Computed values

| crystal | system | method | remark | result |
|---|---|---|---|---|
| bare Ir(111) | C atom (bonded to 3 H and C; C-C 1.51 Å) of intact adsorbed acetylacetone (enol), coverage 0.98 per nm² | PBEsol ΔSCF on r2SCAN+rVV10 geometries | not checked against measurements | core-level C 1s binding-energy shift (relative to C bonded to 3 H and C in gaseous Hacac, 1.50 Å from its heavy neighbour, after adding the adsorbate-free surface's work function) -1.15 eV |
| (101)-oriented α-cristobalite SiO2 with a single-silanol surface concentration of 4.9 × 10¹⁴ cm⁻² | C atom (in C12H15HfO; bonded to 3 H and C; one of 2 alike) of the adsorbed product of the step O-Hf(MeCp)2(OMe)* + H2O → O-Hf(MeCp)2(OH)* + MeOH (earlier: Hf(MeCp)2Me(OMe) binds at O-H and loses Me as CH4), 0.61 nm⁻² coverage | r2SCAN ΔSCF on r2SCAN+rVV10 geometries | not checked against measurements; the product may have lower forms | core-level C 1s binding-energy shift (relative to C bonded to 3 H and C in gaseous Hf(MeCp)2Me(OMe)) 0.23 eV; initial-state part of the C 1s shift (relative to C bonded to 3 H and C in gaseous Hf(MeCp)2Me(OMe)) 0.75 eV; final-state (screening) part of the C 1s shift (relative to C bonded to 3 H and C in gaseous Hf(MeCp)2Me(OMe)) -0.52 eV |